Calculated properties

Formula & Symmetry & System & Functional & CBM depth below vacuum [eV] \\
\hline
GaAl2As3 & P3m1 & (11-20) surface, 8.0 Å film & PBEsol+D3 & 4.06 \\
orthorhombic LiSrBi(100) slab & Pnma, No. 62 & 12.1 Å thick layer & HSEsol & 3.12 \\